formula  symmetry  method  refractive index  birefringence  expt.
Ca3In2N4  C2/m  r²SCAN, of the electrons alone, at long wavelengths  2.576  0.055  -
Y2Si2O(P2O7)3  R-3c  r²SCAN, of the electrons alone, at long wavelengths  1.545  0.012  -
Si4O5(PO4)2  P-1  r²SCAN, of the electrons alone, at long wavelengths  1.502  0.036  -
NaAsSe2  Cc  r²SCAN, of the electrons alone, at long wavelengths  2.453  0.457  -
LiDyTi2O6  Pmc21  r²SCAN, of the electrons alone, at long wavelengths  2.248  0.079  -
AlVBPO8  P2  r²SCAN, of the electrons alone, at long wavelengths  1.642  0.065  -
Pb4MgIn2O8  P-1  r²SCAN, of the electrons alone, at long wavelengths  2.700  0.984  -
diboron trioxide  P32  PBEsol, of the electrons alone, at long wavelengths  1.753  0.002  B2O3 (amorphous): refractive index = 1.459; B2O3 (hexagonal, P3121): size of the birefringence = 0.033
LuCuSnS3  Cmcm  r²SCAN, of the electrons alone, at long wavelengths  3.150  0.238  -
Sm4O4S3  Amm2  r²SCAN, of the electrons alone, at long wavelengths  2.340  0.478  -
YP2O6F  C2  LDA, of the electrons alone, at long wavelengths  1.636  0.051  -
Sr4MgRe2O12  R-3m  r²SCAN, of the electrons alone, at long wavelengths  2.130  0.010  -
Na3TbCl6  R3  r²SCAN, of the electrons alone, at long wavelengths  1.600  0.001  -
K4Al3Si3O12Cl  P-43n  r²SCAN, of the electrons alone, at long wavelengths  1.484  0.000  -
Ca5As6P2  C2/m  r²SCAN, of the electrons alone, at long wavelengths  3.050  0.135  -
BST 50/50  Pmm2  r²SCAN, of the electrons alone, at long wavelengths  2.323  0.085  Ba0.5Sr0.5TiO3 (alloy, Pm-3m): refractive index = 2.45 (film, at 470 nm, 298 K)
K2MgF4  I4/mmm  r²SCAN, of the electrons alone, at long wavelengths  1.401  0.003  refractive index = 1.377 (at 589 nm, least principal value)
CsWF7  Pa-3  r²SCAN, of the electrons alone, at long wavelengths  1.500  0.000  -
Nd2Ti2O7  Fd-3m  r²SCAN, of the electrons alone, at long wavelengths  2.354  0.000  -
TiVN3  Cc  r²SCAN, of the electrons alone, at long wavelengths  2.896  0.180  -
LaLuSe3  Cmcm  r²SCAN, of the electrons alone, at long wavelengths  2.743  0.073  -
Cs3CaF5  Immm  r²SCAN, of the electrons alone, at long wavelengths  1.493  0.007  -
InNbWO6  Imma  r²SCAN, of the electrons alone, at long wavelengths  2.440  0.072  -
potassium dichloroargentate(I)  Pmn21  r²SCAN, of the electrons alone, at long wavelengths  1.738  0.059  -
K5BiWO4  R-3m  r²SCAN, of the electrons alone, at long wavelengths  2.160  0.236  -
Ca3PN  R-3c  r²SCAN, of the electrons alone, at long wavelengths  2.611  0.012  -
LiBiS2  Fd-3m  HSE06, of the electrons alone, at long wavelengths  2.906  0.000  -
BiPaO4  Pnna  r²SCAN, of the electrons alone, at long wavelengths  2.175  0.095  -
SbAsF6  Pm  r²SCAN, of the electrons alone, at long wavelengths  1.567  0.063  -
tristrontium tungstate  R-3  r²SCAN, of the electrons alone, at long wavelengths  1.978  0.012  -
Li2TlLuO4  P21/m  r²SCAN, of the electrons alone  2.074  0.157  -
VReO6  C2  r²SCAN, of the electrons alone  2.391  0.600  -